crystal & system & theory & remark & result \\
\hline
a-SiO₂ surface with OH coverage of 4.1 nm⁻² & etch step (*O)2SiF2 + MeOH(g) → (*O)SiF2(OCH3) + *OH (MeOH breaking the Si-O back bond; once the site has reacted with 1 HF), at the Si that starts bonded to F at 1.57, F at 1.58, O at 1.59 and O at 1.61 Å, whose 1.61 Å bond breaks, 1.45 nm² cell & HSE06-D3(BJ)//r2SCAN+rVV10 with a CCSD(T) cluster correction & not checked against measurements; one patch of a glass that a learned potential made; one site of one small amorphous model; the surface is metastable, as it has a lower form & adsorption energy E_ads before reaction (negative = exothermic) -0.84 eV; product energy relative to the separated reactants -0.33 eV \\
Si(001)-(2×1):H surface with SB steps of the rebonded type, bare only at the reaction site & reaction B(CH3)3(g) → B(CH3)2* + CH3* (dissociative adsorption) at two neighbouring rebonded atoms at a step's foot (bare Si and bare Si), 4.73 nm² cell & rev-vdW-DF2//r2SCAN+rVV10 & not checked against measurements & E_ads before reaction (negative = bound) -0.84 eV; reaction energy from separated reactants to product -2.31 eV \\